amorphous InGaO_x (In/Ga = 2/1), In atom (bonded to 6 O; 3.52 Å from the defect) at interstitial H (charge +1; as a hydroxyl; nearest metals In at 2.6 Å, Ga at 2.6 Å, In at 2.7 Å, In at 2.8 Å and In at 3.5 Å) / LAK on r²SCAN geometries (remark: such values missed their lab check, which had only other elements; a learned potential made the glass) / quadrupole coupling C_Q of ¹¹⁵In 306 MHz